## amorphous oxide with a metal composition of In:Ga:Zn = 4:1:1, In atom (bonded to 4 O; to 5 O without the defect; 2.27 Å from the defect) at an O vacancy holding one H (charge -1; as H on metal; the missing O was bonded to 1 In and 2 Ga; nearest metals Zn at 1.7 Å, In at 1.8 Å, In at 2.3 Å, In at 2.4 Å and Ga at 3.5 Å)
HSE06 on r²SCAN geometries results
remark: such values missed their lab check, which had only other elements; a learned potential made the glass; metals trap two of the electrons, and in HSE06 such forms are almost never as stable as charge +1
¹¹⁵In nuclear quadrupole coupling constant (C_Q): 289 MHz

## InGaZnO4 in the amorphous state, In atom (bonded to 5 O; 3.24 Å from the defect) at interstitial H (charge -1; as a hydroxyl; nearest metals Ga at 2.3 Å, In at 2.8 Å, In at 2.9 Å, In at 3.2 Å and In at 3.3 Å)
HSE06 on r²SCAN geometries results
remark: such values missed their lab check, which had only other elements; a learned potential made the glass; it may ionize in a larger cell; metals trap two of the electrons, and in HSE06 such forms are almost never as stable as charge +1
¹¹⁵In nuclear quadrupole coupling constant (C_Q): 161 MHz

## In2O3 in the amorphous state, In atom (bonded to 5 O and 1 H; to 5 O without the defect; 1.87 Å from the defect) at interstitial H (charge -1; as H on metal; nearest metals In at 1.9 Å, In at 1.9 Å, In at 2.7 Å, In at 2.7 Å and In at 3.4 Å)
HSE06 on r²SCAN geometries results
remark: such values missed their lab check, which had only other elements; a learned potential made the glass; usually not the lowest form at this charge; includes a lasting rearrangement of the glass
¹¹⁵In nuclear quadrupole coupling constant (C_Q): 158 MHz

## amorphous oxide with a metal composition of In:Ga:Zn = 4:2:3, In atom (with a share of the trapped electrons; neighbours O at 2.11, 2.13, 2.14, 2.22 and 2.39 Å; nearest metal In at 2.99 Å; 2.27 Å from the defect) at an O vacancy (charge 0; the missing O was bonded to 3 In and 1 Zn; nearest metals In at 1.9 Å, In at 2.2 Å, Zn at 2.3 Å, In at 2.3 Å and Zn at 3.2 Å)
HSE06 on r²SCAN geometries results
remark: such values missed their lab check, which had only other elements; a learned potential made the glass; it may ionize in a larger cell; the sign means little, as η is near 1
¹¹⁵In nuclear quadrupole coupling constant (C_Q): 106 MHz
quadrupole asymmetry parameter η: 0.84

## amorphous In-Ga-Zn oxide (In:Ga:Zn = 5:1:3), In atom (neighbours O at 2.17, 2.19, 2.23, 2.25 and 2.35 Å; H at 1.82 Å; nearest metal Zn at 3.08 Å; 1.82 Å from the defect) at an O vacancy holding two H (charge 0; as two H on metals; the missing O was bonded to 2 In and 1 Zn; nearest metals In at 2.1 Å, In at 2.1 Å, Zn at 2.2 Å, In at 3.2 Å and Zn at 3.2 Å)
r²SCAN results
remark: such values missed their lab check, which had only other elements; a learned potential made the glass
¹¹⁵In nuclear quadrupole coupling constant (C_Q): -254 MHz
quadrupole asymmetry parameter η: 0.74

## amorphous In-Ga oxide (In:Ga = 1:1), In atom (bonded to 6 O; 3.45 Å from the defect) at interstitial H (charge +1; as a hydroxyl; nearest metals In at 2.6 Å, Ga at 2.8 Å, In at 2.8 Å, Ga at 3.0 Å and Ga at 3.0 Å)
LAK on r²SCAN geometries results
remark: such values missed their lab check, which had only other elements; a learned potential made the glass
¹¹⁵In nuclear quadrupole coupling constant (C_Q): -255 MHz